First-principles data

We ran GGA-PBEsol on the (100) Hg3In surface (Pmmn, #59) (slab thickness = 5.7 Å) (remark: doubtful) and found that its density of states within about 0.2 eV of the Fermi level is 0.326 states/eV per atom.